When gaseous Co(CO)2(NO)(py) (name: dicarbonyl(nitrosyl)(pyridine)cobalt) is calculated with ωB97X-D3(BJ), the angle N-Co-N is 111 degrees.